First-principles data

compound, space group, functional, result
Lu3AlO6, "Cmc2_1, no. 36", r²SCAN shifted to the HSE06 gap, refractive index in the long-wavelength limit 1.91; high-frequency dielectric constant ε∞ 3.64; refractive index n (λ = 589 nm) 1.93; Δn(λ → ∞) 0.017; Δn at 589 nm 0.018; νd 54
Y2MgGa3, "Fmmm, no. 69", r2SCAN meta-GGA, Bader volume averaged over Y sites 17.6 Å3; Bader volume averaged over Mg sites 7.8 Å3; Bader volume averaged over Ga sites 28.1 Å3